Computed values

MPB, on r²SCAN with the gap of HSE06 run on PbTi2O6 in No. 60 finished: shortest wavelength at which a waveguide's dispersion is anomalous = 707 nm
hybrid DFT (HSE06) run on La3GaSe6 in No. 36 finished: calculated least direct gap = 2.55 eV, density = 5.39 g/cm³, energy above competing phases = -4 meV/atom
DFT (PBEsol) run on Cr2GaC MAX phase in P63/mmc, (10-11) surface finished: surface energy = 2.23 J/m2
DFT (r2SCAN) run on trirutile CuTa2O6, (100) face finished: surface energy = 1.05 J/m2
r²SCAN+rVV10 run on KNbS2 in No. 194 finished: density = 4.09 g/cm³, energy above competing phases = 5 meV/atom, cohesive energy = 4.88 eV/atom
r²SCAN, from the optical spectrum run on Sc5O in No. 15 finished: plasma energy of the free electrons = 1.40 eV
DFT (r2SCAN) run on antifluorite Mg2Ge in No. 225 finished: volume = 21.5 Å³/atom
r²SCAN+U run on MgNi2F6 in P42/mnm, (110) surface finished: ionization potential = 8.14 eV
Boltzmann equation in r²SCAN run on Cu3Se2S in No. 63 finished: share of the lattice thermal conductivity that is tunnelling between modes at 300 K by the Boltzmann equation in r2SCAN = 6.16 %, mean width of the phonons, as a share of their frequency, at 300 K by the Boltzmann equation in r2SCAN = 3.75 %
DFT (r2SCAN) run on tetragonal LaSeF finished: bulk modulus = 88 GPa
optB88-vdW run on P2H in No. 12 finished: volume = 17.1 Å³/atom
anisotropic Eliashberg theory in r²SCAN run on Sc3Se4 in No. 65 finished: superconducting temperature by anisotropic Eliashberg theory in r2SCAN, with any correction for spin-orbit coupling = 0.2 K